At the anisotropic Eliashberg theory in PBEsol level, B2 HfOs shows a superconducting temperature by anisotropic Eliashberg theory of 0.0 K.
According to PBEsol, marcasite-type FeP2 (Pnnm) (remark: without LO-TO splitting) has a highest zone-center phonon frequency of 495 cm⁻¹.
According to r²SCAN+rVV10, CsLi2Cl3 (No. 139) has a volume of 23.5 Å³ per atom.
According to r²SCAN+rVV10, Rb2BiSbTe4 (No. 10) has a lowest optical vibration at Γ of 36 cm⁻¹ and a highest vibration at Γ, with the longitudinal shift of 155 cm⁻¹.
At the r²SCAN+rVV10 level, chalcostibite copper antimony disulfide shows a density of 5.04 g/cm³, an energy above competing phases of 2 meV/atom and a cohesive energy of 3.60 eV/atom. Measurements on CuSbS2 (Pnma) find a density of 4.95 g/cm³ (chalcostibite, natural mineral).
According to a calculation of masses (PBEsol's bands fitted to HSE06's, without spin-orbit coupling), Mg2NiH4 (magnesium nickel hydride) (No. 114) (carriers: electrons) has a least vertical distance from the electrons' band to the next, near its edge, in HSE06 of 0.00 eV.
According to r²SCAN+rVV10, Nb5Se4 (No. 87) has a share of sunlight that a flat surface absorbs of 44 %, a plasmonic quality −ε1/ε2 at 633 nm of 0.00, a reflectance at 633 nm of 52 %, a transmittance of daylight through a film 10 nm thick of 26 % and a contrast of the reflectance between polarisations at 633 nm of 7 points.
At the HSE06 level, CsPdPtSe3 (C2/m) shows a theoretical least direct gap of 1.04 eV.